DFT results

LiZn3 intermetallic [P63/mmc, hexagonal] by r2SCAN -> average DOS within approximately ±0.2 eV of the Fermi level 0.230 states/eV per atom
MoGeSi [I4mm, tetragonal], (110) slab, 11.6 Å thin film by PBEsol -> average DOS within approximately ±0.2 eV of the Fermi level 0.571 states/eV per atom
Fe2Ni3, (100) film, about 7 Å thick ({211} on the underlying cubic axes), with Pd for the outermost Fe by PBEsol -> average DOS within approximately ±0.2 eV of the Fermi level 1.077 states/eV per atom, spin polarization P close to the Fermi level -63.95 %, largest local magnetic moment (spin contribution) 2.632 Bohr magnetons
beta-SrSi2, (110) slab, 7.9 Å thin film by PBE+D3 -> average DOS within approximately ±0.2 eV of the Fermi level 0.477 states/eV per atom
CeNi2Ge2 (cerium nickel germanide) [I4/mmm, tetragonal], (100) slab, 8.2 Å thin film by r2SCAN -> average DOS within approximately ±0.2 eV of the Fermi level 1.385 states/eV per atom
AuBe intermetallic [P213, cubic], (001) slab, 9.3 Å thin film by PBEsol+D3(BJ) (remark: doubtful) -> average DOS within approximately ±0.2 eV of the Fermi level 0.250 states/eV per atom
W2Ni intermetallic [I4/mmm, tetragonal], (110) slab, 9.0 Å thin film by PBEsol -> average DOS within approximately ±0.2 eV of the Fermi level 1.706 states/eV per atom
ZnAl3C3 [R3m], (11-20) surface, 8.4 Å film by vdW-DF -> average DOS within approximately ±0.2 eV of the Fermi level 0.386 states/eV per atom
B2 BeCo, (110) slab, 5.5 Å thin film by PBE -> average DOS within approximately ±0.2 eV of the Fermi level 1.102 states/eV per atom, spin polarization P close to the Fermi level -57.98 %, largest local magnetic moment (spin contribution) 0.899 Bohr magnetons
face-centered cubic Ru, (111) slab, 11.0 Å thin film by r2SCAN -> average DOS within approximately ±0.2 eV of the Fermi level 1.246 states/eV per atom
NiCu intermetallic, film with its surfaces parallel to the (11-20) planes, approx. thickness: 7 Å, orientation: {110} (parent cubic basis), substitution: Pt for outermost Cu by PBEsol -> average DOS within approximately ±0.2 eV of the Fermi level 1.304 states/eV per atom, spin polarization P close to the Fermi level -66.65 %, largest local magnetic moment (spin contribution) 0.720 Bohr magnetons
HfSeTe [P3m1, trigonal] by r2SCAN -> average DOS within approximately ±0.2 eV of the Fermi level 0.144 states/eV per atom
HfNbCN [R3m, rhombohedral] by LDA -> average DOS within approximately ±0.2 eV of the Fermi level 0.320 states/eV per atom, ⟨vF⟩ 6.976 10⁵ m/s
ZrMo3Se3Te5 [Pm], sheet, 1 layer by vdW-DF-C09 -> average DOS within approximately ±0.2 eV of the Fermi level 0.523 states/eV per atom
NiSi (nickel silicide), film with its surfaces parallel to the (001) planes, with a thickness of about 11 Å by PBEsol -> average DOS within approximately ±0.2 eV of the Fermi level 0.377 states/eV per atom
CoAg2Cu intermetallic [Ama2, orthorhombic], (100) slab, 8.6 Å thin film by PBEsol -> average DOS within approximately ±0.2 eV of the Fermi level 0.928 states/eV per atom, spin polarization P close to the Fermi level -68.49 %, largest local magnetic moment (spin contribution) 1.676 Bohr magnetons
NaYAgIn intermetallic, film with its surfaces parallel to the (110) planes, about 8 Å thick, with cadmium in place of the outermost indium by PBEsol -> average DOS within approximately ±0.2 eV of the Fermi level 0.803 states/eV per atom
white tin (Sn), (101) slab, 17.0 Å thin film by LDA -> average DOS within approximately ±0.2 eV of the Fermi level 0.496 states/eV per atom
HfZrN2 (hafnium zirconium nitride) [R-3m, rhombohedral], (10-10) slab, 4.6 Å thin film by PBEsol -> average DOS within approximately ±0.2 eV of the Fermi level 0.414 states/eV per atom
TiVSi4 (titanium vanadium silicide) [P21/m, monoclinic], (010) slab, 7.1 Å thin film by PBE -> average DOS within approximately ±0.2 eV of the Fermi level 0.548 states/eV per atom
AgCu2Sn [Pmn21], (100) surface, 8.9 Å film by PBE -> average DOS within approximately ±0.2 eV of the Fermi level 0.297 states/eV per atom
La2Ni2In intermetallic [P4/mbm, tetragonal], (101) slab, 3.5 Å thin film by r2SCAN -> average DOS within approximately ±0.2 eV of the Fermi level 0.832 states/eV per atom
TaWGe2Si2, film with its surfaces parallel to the (100) planes, film thickness ~8 Å, plane indexed on the ordered lattice by rev-vdW-DF2 (remark: doubtful) -> average DOS within approximately ±0.2 eV of the Fermi level 0.685 states/eV per atom
Au2CuSn3 intermetallic [P-3m1, trigonal], (10-10) slab, 3.7 Å thin film by PBEsol (remark: doubtful) -> average DOS within approximately ±0.2 eV of the Fermi level 0.601 states/eV per atom